Computed values

PBEsol on r²SCAN+rVV10 geometries gives anatase TiO2 with 1 Sc for Ti and 1 Ta for Ti in 16 formula units (lowest arrangement found, stress-free, space group Pmm2, the ideal anatase cell's axes a ≤ b) (remark: not checked against measurements) an avg. Ta Born effective charge (BEC, aa component) of 7.24 e, a mean Ta BEC along b of 6.30 e, a mean Z*_cc(Ta) of 6.85 e, an avg. O Born effective charge (BEC, aa component) of -3.20 e, a mean O BEC along b of -3.18 e and a mean Z*_cc(O) of -2.79 e.

PBEsol on r²SCAN+rVV10 geometries gives rutile TiO₂ with 1 Ti replaced by Al and 1 by Ta in a supercell of 8 formula units (film orientation: (101), in-plane lattice: clamped to RuO₂, space group: P1, configuration: lowest in energy found, axes: ideal rutile cell) (remark: not checked against measurements; for one orientation of the dopants) an avg. Ta Born effective charge (BEC, aa component) of 7.30 e, a mean Ta BEC along b of 7.06 e, a mean Z*_cc(Ta) of 8.59 e, an avg. O Born effective charge (BEC, aa component) of -3.01 e, a mean O BEC along b of -2.89 e and a mean Z*_cc(O) of -3.40 e.

PBEsol on r²SCAN+rVV10 geometries gives anatase-type TiO₂ with Ti-site co-doping by 1 In and 1 Ta per 8 formula units (lowest in energy of the arrangements tried, relaxed to σ_ij = 0, P4̄2m space group, indexed on the ideal anatase cell with a ≤ b) (remark: not checked against measurements; its symmetry isn't settled) an avg. Ta Born effective charge (BEC, aa component) of 5.67 e, a mean Ta BEC along b of 5.67 e, a mean Z*_cc(Ta) of 6.76 e, an avg. O Born effective charge (BEC, aa component) of -3.06 e, a mean O BEC along b of -3.06 e and a mean Z*_cc(O) of -2.68 e.

PBEsol on r²SCAN+rVV10 geometries predicts that rutile TiO₂ with 1 Ti replaced by Bi and 1 by Ta in a supercell of 8 formula units (most stable configuration found, cell and ions fully relaxed, Cm symmetry, ideal rutile axes (a ≤ b)) (remark: not checked against measurements) has an avg. Ta Born effective charge (BEC, aa component) of 6.72 e, a mean Ta BEC along b of 6.72 e, a mean Z*_cc(Ta) of 8.17 e, an avg. O Born effective charge (BEC, aa component) of -2.87 e, a mean O BEC along b of -2.87 e and a mean Z*_cc(O) of -3.41 e.

PBEsol on r²SCAN+rVV10 geometries predicts that anatase-type TiO₂ with Ti-site co-doping by 1 Lu and 1 Ta per 8 formula units (minimum-energy configuration among those examined, symmetry P2, at zero applied stress, ideal anatase axes ordered a ≤ b) (remark: not checked against measurements; its symmetry isn't settled) has an avg. Ta Born effective charge (BEC, aa component) of 5.63 e, a mean Ta BEC along b of 5.63 e, a mean Z*_cc(Ta) of 6.98 e, an avg. O Born effective charge (BEC, aa component) of -3.04 e, a mean O BEC along b of -3.04 e and a mean Z*_cc(O) of -2.70 e.

PBEsol on r²SCAN+rVV10 geometries gives perovskite SrTiO3 with 1 Y for Ti and 1 Ta for Ti in 8 formula units (lowest arrangement found, stress-free, space group P1, pseudocubic axes a ≤ b ≤ c) (remark: not checked against measurements) an avg. Ta Born effective charge (BEC, aa component) of 7.61 e, a mean Ta BEC along b of 7.63 e, a mean Z*_cc(Ta) of 6.39 e, an avg. Y Born effective charge (BEC, aa component) of 4.82 e, a mean Y BEC along b of 4.83 e and a mean Z*_cc(Y) of 4.57 e.